DFT results

Formula	Functional	dTS(Si-Br), breaking bond [Å]	Rigid-slab imaginary frequency at the first-order saddle point, given as a positive number [1/cm]	Total net Bader charge of the adsorbed species in the TS geometry [e]	E_ZPE(TS) − E_ZPE(IS) [eV]
the reaction SiBr* → Br* + Si* on Si/Ti-terminated C54-TiSi2(131) (axes a < b < c)	rev-vdW-DF2	3.20	107	-0.53	-0.01
elementary step SiBr2I2* + * → SiBrI2* + Br* on tetragonal WSi2(112) with Si termination	rev-vdW-DF2	3.33	22	-1.01	0.00
the reaction SiBr2N(CH3)2* → SiBrN(CH3)2* + Br* on Si-terminated TaSi2(10-12)	rev-vdW-DF2	2.90	57	-0.74	-0.02
the reaction SiBr3CH3* → SiBr2CH3* + Br* on Si-terminated tetragonal MoSi2(112)	rev-vdW-DF2	2.36	50	-0.30	-0.03